Calculated properties

BaHf12P15 (P-62m), interstitial He by DFT (r2SCAN) => M_tot(host cell + one He atom) − M_tot(host cell) 0.00 Bohr magnetons